Calculated properties

Sr2Mg2HfScPt4 in C222 by mBEEF => atomic volume 22.3 Å³/atom
LaFCl₂ in C2/c, in the TbFCl₂ lattice by PBEsol+U => calculated band gap Eg 4.67 eV
GeSbSe₃ in R3̄, in the SiSbSe₃ lattice by SevenNet-0+D3(BJ) (machine-learned potential) (remark: without LO-TO splitting) => ω_max(Γ) 261 1/cm
Au₂In₃ intermetallic in P3̄m1, in the Ir₂In₃ lattice by LDA => density of states N(E) averaged over approximately EF ± 0.2 eV 0.338 states/eV per atom
A15 V₃Al, uniaxial strain ∥ [110]: +0.75% by GGA-PBEsol => atomic volume 13.4 Å³/atom
NaSrCdBi intermetallic in F4̄3m by r²SCAN => lowest zone-center optical phonon frequency (negative if imaginary) 52.12 1/cm
CsRbK2Se2 in P4mm by HSE => calculated smallest valence-to-conduction band gap at the same k-point 2.810 eV, direction-averaged hole mass mh (harmonic mean) 1.623 m_0
RaSrBr₄ (radium strontium bromide) in R3̄m, (0001)-plane biaxial strain: +3% by GGA-PBEsol => total energy per atom referenced to zero strain 6.362 meV/atom, avg. in-plane stress (+ = tension) 0.935 GPa
Mg₂PbO₄ (magnesium lead oxide) in Fd3̄m by HSE (remark: without LO-TO splitting) => ω_max(Γ) 676 1/cm
Mg₂Zn₃Se₄Te in R3m by HLE17 => electron band mass 0.19 m_0
PtRh intermetallic in Pmmn by r²SCAN => density of states N(E) averaged over approximately EF ± 0.2 eV 1.623 states/eV per atom, Fermi velocity averaged over the Fermi surface 3.414 10⁵ m/s, Voigt–Reuss–Hill shear modulus 114.2 GPa, Hill-averaged Young's modulus 301.2 GPa, Voigt-Reuss-Hill Poisson ratio ν_VRH 0.319, longitudinal acoustic velocity (polycrystalline average) 5.027 km s⁻¹
magnesium gallium selenide (MgGa₂Se₄) in R3̄m by PET-OMat-S+D3(BJ) (machine-learned potential) (remark: without LO-TO splitting) => ω_max(Γ) 314 1/cm
KZn₄Sb₃ (potassium zinc antimonide) in P4/mmm by MACE-MPA-0 (machine-learned potential) => atomic volume 27.3 Å³/atom
YMn₂Zn intermetallic in R3m by GGA-PBEsol => atomic volume 16.6 Å³/atom
Al2GaP3 in R3 by GGA-PBEsol (remark: without LO-TO splitting) => ω_max(Γ) 434 1/cm
WAu₅ intermetallic in Cmmm by GGA-PBEsol => Debye temperature (elastic) 191.0 K
PdAuNiIn intermetallic in Pmmm by PET-OMat-S (machine-learned potential) (remark: without LO-TO splitting) => ω_max(Γ) 190 1/cm
Mg2Hf3Cu in P4/mmm by MS-PBEl => density of states N(E) averaged over approximately EF ± 0.2 eV 1.081 states/eV per atom
Li₂Tl₂STe₃ in C2 by evGW@r²SCAN => calculated band gap Eg 1.66 eV
In₃AlNP₃ in Cm by MACE-MPA-0 (machine-learned potential) => lowest zone-center optical phonon frequency (negative if imaginary) 57.68 1/cm
molybdenum disulphide (MoS₂) in R3̄m, in the HfS₂ lattice by PBEsol+DMFT => maximum PM-phase persistent d-shell moment 1.240 Bohr magnetons, maximum instantaneous local moment of a d shell 2.159 Bohr magnetons, quasiparticle mass enhancement 2.239
Mg3SSe2 in Immm, +1% biaxial strain in the (001) plane by HSE => calculated band gap Eg 2.91 eV
Hf2N2AtBr in C2/c by vdW-DF2 => formation enthalpy -1.71 eV per atom
GaH3 in Immm by optB88-vdW => formation enthalpy 0.27 eV per atom